BiInSn4 (space group C2/m)
functional: r²SCAN
reflectance at 450 nm: 81 %
reflectance at 550 nm: 81 %
reflectance at 633 nm: 79 %
reflectance at 650 nm: 79 %

CaY3Pd12 (space group P4/mmm)
functional: r²SCAN
reflectance at 450 nm: 56 %
reflectance at 550 nm: 48 %
reflectance at 633 nm: 41 %
reflectance at 650 nm: 41 %